When an added F atom (bonded to 1 C at 1.42 Å; 0.5 Å into the amorphous SiO2 from the interface) at a C dangling bond (backed by three Si) with added F (charge 0; 0.2 Å into the 4H-SiC from the interface) in a stack of SiO2 on (11-20)-oriented SiC (4H polytype) is calculated with PBEsol ΔSCF on HSE06 geometries (remark: atoms' shifts narrowly missed their lab check; one small model of the interface), the core-level F 1s binding energy (from the valence band maximum of 4H-SiC, calibrated to one measured line) is 684.47 eV.

When the aqueous cleavage of the Sn-O bond of Sn(OH)3-OSn(OH)3 (a cluster model of SnO2) by acid hydrolysis with H3O⁺ (6 further explicit waters, etchant at 1 mol/L, hydrolysis) is calculated with B3LYP-D4/C-PCM (remark: this method missed its lab check; the metal has fewer neighbors than in many solids, so may react far more easily than its film; the metal may hold too few waters; ωB97M-V's barriers on metals are below measured ones; forms with a further bridge, which can be much lower, were left out), the Gibbs energy rise at 25 °C (between the two points that set ωB97M-V's barrier) is 45.1 kJ/mol.

When monolayer Bi2Se3 on a polar monolayer of α-In2Se3 (1×1 on 1×1 cells, the polar layer strained to fit, the polar layer's dipole towards Bi2Se3, which lies on its fourfold side) is calculated with optB86b-vdW (remark: not checked against measurements), the valence band maximum relative to the vacuum above is -5.440 eV and the conduction band minimum relative to the vacuum above is -5.191 eV.

We ran LAK ΔSCF on r2SCAN geometries on an O atom (of a hydroxyl; neighbours Ga at 1.96 Å (which has 5 O), Zn at 2.15 Å (5 O), In at 2.63 Å (4 O); H at 0.965 Å; 0.97 Å from the defect) at interstitial H (charge -1; as a hydroxyl; nearest metals Ga at 2.5 Å, Zn at 2.7 Å, In at 3.0 Å, In at 3.2 Å and Zn at 3.6 Å) in InGaZnO4 in the amorphous phase (remark: a learned potential made the glass; metals trap two of the electrons, and in HSE06 such forms are almost never as stable as charge +1; includes a lasting rearrangement of the glass; without the cell's charged background, about 0.2 eV higher per unit of positive charge) and found that its core-level O 1s binding-energy shift (relative to its element's mean in the defect-free film) is 1.86 eV.

When the elementary step *Si2H6 → *SiH3SiH2 + *H on tetragonal-phase MoSi2(110) with mixed Mo/Si termination is calculated with RPBE//rev-vdW-DF2 (remark: an adsorbate has partly split; it probably has a faster way to split), the activation barrier from the adsorbed reactant is 0.82 eV.

We ran PBEsol ΔSCF on r2SCAN geometries on a fluorine interstitial defect (F_i) in zinc-blende SiGe (an ordered alloy, charge -1, atom: Ge with 4 Si at 2.41 to 2.52 Å, 4.4 Å from the defect) (remark: such values missed their lab check; one k-point can split like atoms by about 0.3 eV) and found that its core-level Ge 2p binding-energy shift (relative to the perfect crystal) is -0.54 eV.

When the etch step (*Si)(*SiF)SiF2 + HF(g) → (*Si)SiF3 + *SiHF (HF breaking the Si-Si chain bond; once the site has reacted with 1 F2) on Si(110) surface with each topmost Si atom bonded to one F atom (1.25 nm² cell) is calculated with r2SCAN+rVV10 (remark: its k-points omit Γ, so the gap may be too wide), the highest occupied level of the slab (before the step, relative to vacuum) is -7.08 eV and the lowest unoccupied level of the slab (before the step, relative to vacuum) is -5.07 eV.

We ran optB88-vdW//rev-vdW-DF2 on the reaction Al(CH3CH(CH3)O)(CH3)* → Al(CH3CH(CH3)O)* + CH3* on Al-terminated γ-TiAl(110) (remark: the same calculation in rev-vdW-DF2 missed its lab check) and found that its activation barrier from the adsorbed reactant is 0.97 eV.